First-principles data

With vdW-DF-C09, we obtain for ordered Mg0.4Hg0.2Zn0.4Te [R3m, #160] (R3m-ordered, unlike-pair fraction 25%) (remark: doubtful: it includes the strain energy of another functional's geometry) a ΔE relative to the R3m ordered structure (0% unlike pairs) of -0.518 meV atom⁻¹.